Calculated properties

1. alpha-quartz silica (P3221), uniaxial strain ∥ [0001]: +2%: WC strain energy per atom 1.245 meV/atom, uniaxial stress (tension positive) 1.783 GPa